Relaxed structures from a DFT study of the gas-phase abstraction Rh(EtCp)(CO)2 + CH3 → Rh(cyclo[C(CHCH3)CHCHCHCH])(CO)2 + CH4

They can include metastable forms and fragments. Learned potentials proposed many of the starting structures.

The reactants' complex (10 C, 12 H, 2 O and 1 Rh atoms, doublet), relaxed in ωB97X-D3(BJ):
25
pbc="F F F"
Rh 0.638 1.387 -0.358
C -2.197 -0.799 0.644
H -2.968 -1.583 0.692
H -2.142 -0.433 -0.393
H -2.533 0.037 1.278
C -0.841 -1.341 1.097
H -0.941 -1.783 2.104
H -0.526 -2.157 0.428
C 0.26 -0.316 1.146
C 0.192 0.99 1.779
H -0.682 1.392 2.291
C 1.483 1.594 1.751
H 1.76 2.553 2.184
C 2.309 0.746 0.963
H 3.356 0.923 0.719
C 1.566 -0.454 0.642
H 1.946 -1.312 0.088
C 1.506 1.802 -1.958
O 2.05 2.044 -2.934
C -0.953 2.126 -0.986
O -1.937 2.58 -1.353
C -0.333 -2.003 -2.447
H -0.059 -1.03 -2.03
H -1.359 -2.367 -2.358
H 0.406 -2.597 -2.99
